Simulation summary

the 180° domain wall on (010) in polar orthorhombic (Pca21) Hf0.5Zr0.5O2, with the tetragonal pattern kept and the polar layers shifted by half a cell, cations ordered in planes that alternate along c, at +1% biaxial strain across the polar axis | HSE06 on r2SCAN+rVV10 geometries (remark: not checked against measurements) | barrier for rigid one-step wall motion, O staying in its cation tetrahedron: 11.6 mJ/m²